Computed values

| compound | space group | method | result |
|---|---|---|---|
| Pd2PtGa6 | P-3m1 | r2SCAN | D_calc 8.80 g/cm^3; energy relative to competing phases 15 meV/atom; cohesion energy 3.94 eV/atom; electronic DOS g(EF) 0.35 per eV per atom |
| BaMn2N2 | I4/mmm | HSE06 | calculated lowest direct bandgap 1.34 eV |